{"compound": "Sb_n (n = 3) on O-precovered Ru(0001) (¼ ML O in hcp hollows, 2×2 periodicity)", "system": "most stable configuration found, no reaction with the surface", "method": "RPBE", "remark": "the same calculation in r2SCAN+rVV10 missed its lab check; rests on an intact structure that is metastable against reacting with the surface", "E_(N−1) + E_1 − E_N (adsorbed clusters and isolated adatom) [eV]": 0.02}
{"compound": "4-atom cobalt nucleus on α-cristobalite SiO2(101) bearing 4.9 single (non-geminal) silanols per nm²", "system": "most stable configuration found, no reaction with the surface", "method": "rev-vdW-DF2", "remark": "the same calculation in r2SCAN+rVV10 missed its lab check; may include a change of the surface itself; rests on an intact structure that is metastable against reacting with the surface", "E_(N−1) + E_1 − E_N (adsorbed clusters and isolated adatom) [eV]": 2.83}
{"compound": "ZrN(100)-supported Bi_5 cluster (bare support)", "system": "most stable configuration found, no reaction with the surface", "method": "r2SCAN+rVV10", "remark": "this method missed its lab check; the program warned about an electronic state; the flat form isn't level", "E_(N−1) + E_1 − E_N (adsorbed clusters and isolated adatom) [eV]": -0.20}